Simulation summary

r2SCAN+U predicts that monoclinic CdCrO(AsO₄) (#15) has a largest atomic moment of 2.33 μB, a magnetisation of 0.00 T and a lead of parallel spins over the best other order of -25 meV per magnetic atom.